With PBEsol, we obtain for Hf6Ta3Sn4C6 (P-3m1) a density of 12.27 g/cm³, an energy above competing phases of 10 meV/atom and a states at Fermi level of 0.32 per eV per atom.

With r2SCAN, we obtain for trigonal Ti2W (P-3m1) (no spin) a density of 9.50 g/cm³ and a states at Fermi level of 1.371 per eV per atom.

Calculations on monoclinic GaAl2Se3 (C2/m) with r2SCAN+D4 yield a density of 3.95 g/cm³ and an energy above competing phases of 61 meV/atom.

Calculations on monoclinic V(NH3)O2F (Pc) with r2SCAN+D4 yield a density of 2.82 g/cm³.

Calculations on tetragonal Sr4PtBO3N (P4/nmm) with r2SCAN+rVV10 yield a density of 6.32 g/cm³, an energy above competing phases of 34 meV/atom, a cohesive energy of 5.60 eV/atom and a states at Fermi level of 0.05 per eV per atom.

Calculations on rhombohedral Na2BiNbO6 (R3) with r2SCAN yield a density of 5.41 g/cm³, an energy above competing phases of 45 meV/atom and a cohesive energy of 4.76 eV/atom.

Calculations on orthorhombic Hf5O9S (Pca2_1) with r2SCAN yield a density of 9.88 g/cm³, an energy above competing phases of 34 meV/atom and a cohesive energy of 7.59 eV/atom.

With r2SCAN, we obtain for trigonal RuPt2 (P-3m1) a density of 18.51 g/cm³, an energy above competing phases of 53 meV/atom, a cohesive energy of 5.86 eV/atom and a states at Fermi level of 1.26 per eV per atom.

With r2SCAN+rVV10, we obtain for trigonal Mg2Al2S5 (P-3m1) a density of 2.44 g/cm³, an energy above competing phases of 29 meV/atom and a cohesive energy of 4.39 eV/atom.

With r2SCAN, we obtain for orthorhombic NaDyTi2O6 (Pmn2_1) a density of 5.72 g/cm³ and an energy above competing phases of 28 meV/atom.

With r2SCAN, we obtain for Na2Ti3O7 (P21/m) a density of 3.47 g/cm³, an energy above competing phases of 9 meV/atom and a cohesive energy of 6.02 eV/atom. Experiment gives Na2Ti3O7 (P21/m) a density of 3.507 g/cm³.

With r2SCAN, we obtain for tetragonal Zn6O5F2 (I-4m2) a density of 5.45 g/cm³, an energy above competing phases of 50 meV/atom and a cohesive energy of 3.71 eV/atom.